Calculations on a Ga atom (with a share of the trapped electrons; neighbours O at 1.97, 2.00, 2.08 and 2.10 Å; nearest metal Ga at 2.52 Å; 1.55 Å from the defect) at an O vacancy with one H 2.2 Å away (charge -1; as H on metal; the missing O was bonded to 3 Ga; the metals nearest to the vacant site are Ga at 1.5 Å, Ga at 1.6 Å, Ga at 2.2 Å, In at 3.2 Å and Ga at 3.4 Å) in amorphous In-Ga-O with In:Ga = 1:5 with LAK on r2SCAN geometries (remark: such values missed their lab check; a learned potential made the glass; metals trap two of the electrons, and in HSE06 such forms are almost never as stable as charge +1) yield a ⁷¹Ga quadrupolar coupling constant C_Q of -13.7 MHz and an electric field gradient asymmetry parameter of 0.52.

Calculations on interstitial Fe (Feᵢ) in AlGaSb₂ (No. 115) (chemically ordered alloy) with r2SCAN+rVV10 with HSE06 band edges (remark: a lower state may be missing; a further charge may be stable) yield a q_max (stable charge states) of 1 e and a lower end of the stable charge-state range of 0.00 e.

With r2SCAN + harmonic transition-state theory, we obtain for interstitial S diffusion in Ti₅Si₃ (pentatitanium trisilicide) (No. 193) (along [001], where transport is fastest, 1 bar S₂ atmosphere, treated as an ideal dilute solution without compound formation) (remark: not checked against measurements; a lower path may have been missed; beyond the dilute limit, so only a formal value) a log₁₀[Φ/(atoms m⁻¹ s⁻¹)] at 100 °C of 20.9, a log₁₀[Φ/(atoms m⁻¹ s⁻¹)] at 400 °C of 19.0 and a log₁₀[Φ/(atoms m⁻¹ s⁻¹)] at 800 °C of 18.1.

Calculations on the reaction NiCp(NO)* → Ni(Cp)* + NO* on Ni/Si-terminated NiSi(111) precovered with 1.9 (Cp) per nm² (supercell area of 1.54 nm²) with harmonic transition-state theory on r2SCAN+rVV10//rev-vdW-DF2 (remark: the same calculation in rev-vdW-DF2 missed its lab check on clean surfaces' barriers; may be too fast, as any rise to the separated fragments isn't counted) yield a log10 of the forward rate constant in s⁻¹ at 200 °C of 9.4, a log10 of the forward rate constant in s⁻¹ at 300 °C of 9.9, a log10 of the forward rate constant in s⁻¹ at 400 °C of 10.3 and a log10 of the probability of reaction per impinging gas molecule at 300 °C, provided the layer does not block it of 0.0.

With HSE06 on r2SCAN geometries, we obtain for an In atom (bonded to 5 O; 3.49 Å from the defect) at interstitial H (charge -1; as H on metal; nearest metals Zn at 1.7 Å, Zn at 1.7 Å, Ga at 2.9 Å, Zn at 3.1 Å and Ga at 3.4 Å) in amorphous indium gallium zinc oxide with an atomic ratio of In:Ga:Zn = 1:3:6 (remark: such values missed their lab check, which had only other elements; a learned potential made the glass; usually not the lowest form at this charge) an indium-115 quadrupolar coupling C_Q of -160 MHz.

With r2SCAN+rVV10, we obtain for the band of the twist of NH2 bonded to Hf and Si (the higher in wavenumber of 2 such; one mode per cell) at the reacting site after the step N-H* + HfCl4 → N-HfCl3* + HCl on (101)-oriented alpha-cristobalite SiO₂ with 4.9 surface NH₂ sites per nm² (1.6 nm² surface cell) (remark: not checked against measurements; one of several forms of this termination; the product may have lower forms) an IR intensity per cell from the dynamic dipole normal to the surface of 7.6 km/mol.

With DFT (r2SCAN), we obtain for a freestanding 2.29-nm-thick (110)-oriented thin film of OsSi (osmium monosilicide) (No. 221) (number of atomic layers: 11, T: 300 K, transport axis: [001]) (remark: not checked against measurements) a conductance per unit width in the ballistic limit (Fermi energy shifted by -0.2 eV) of 18.4 G₀/nm, a conductance per unit width in the ballistic limit (Fermi energy shifted by -0.1 eV) of 17.3 G₀/nm, a conductance per unit width in the ballistic limit (Fermi energy shifted by +0.1 eV) of 15.5 G₀/nm and a conductance per unit width in the ballistic limit (Fermi energy shifted by +0.2 eV) of 15.2 G₀/nm.

With DD-PBE0, we obtain for an O vacancy in amorphous In-Sn oxide (In:Sn = 9:1) (Fermi level at the conduction band minimum, against ½O2) (remark: a learned potential made the glass; not checked against measurements) a site-to-site variation (standard deviation) of ΔHf for the defect with charge +2 of 0.64 eV.